DFT results

When Ti5CuSb3 (#193) is calculated with DFT-PBEsol, the magnetic moment per atom is 0.0 Bohr magnetons per atom.